Ca$_{2}$Cu$_{4}$ZnSi$_{3}$ (P$\bar{4}$m2) by r2SCAN => ρλ figure of merit along the worst transport axis 14.8 ×10⁻¹⁶ Ω m²